Q: What does r2SCAN meta-GGA give for Sr2Ag3Ga5 in No. 115?
A: The reflectance at a wavelength of 450 nm is 57 %, the reflectance at a wavelength of 550 nm is 61 %, the reflectance at a wavelength of 633 nm is 62 % and the reflectance at a wavelength of 650 nm is 63 %.

Task: estimate the r²SCAN+U result for Tl2MoF5 in C2/c.
Answer: electron density-of-states effective mass 0.94 m₀, effective density of states in the conduction band at 300 K 2.3e+19 per cm³, ΔE to next CB (same spin) 0.38 eV, effective hole mass 10 m₀, hole DOS mass mdh 14 m₀ and effective valence band density of states (300 K) 1.4e+21 per cm³

Task: estimate the r2SCAN meta-GGA result for Mn5Pd6Ga in Immm.
Answer: calculated energy band gap 0.00 eV

Q: What does r2SCAN meta-GGA give for Ti4C in R-3m?
A: The average Bader volume of Ti is 15.7 Å3 and the average Bader volume of C is 12.8 Å3.

Q: What does r²SCAN+rVV10 give for Hg3Bi4Sb2 in No. 2?
A: The ρλ product along the least favorable axis is 61.1 ×10⁻¹⁶ Ω m².

Q: What does r2SCAN meta-GGA give for HfPt6Sn in No. 123?
A: The bare Drude plasma energy is 1.97 eV, the lowest of the three principal unscreened plasma energies is 1.87 eV, the lowest plasmon frequency is 13.52 eV, the αs (opaque sample) is 43 %, the VLT (10 nm film) is 15 % and the spectral width of the hyperbolic regime is 0.00 eV.

Q: What does r2SCAN meta-GGA give for YPd4Ga8 in No. 139?
A: The interband part of Im ε(ω) at a photon energy of 0.5 eV is 79, the interband part of Im ε(ω) at a photon energy of 0.75 eV is 44, the interband part of Im ε(ω) at a photon energy of 1 eV is 33, the interband part of Im ε(ω) at a photon energy of 1.25 eV is 30, the interband part of Im ε(ω) at a photon energy of 1.5 eV is 29 and the interband part of Im ε(ω) at a photon energy of 2 eV is 26.

Q: What does HSE06 hybrid DFT give for KCdRhF6 in Imma?
A: The calculated energy band gap is 3.44 eV.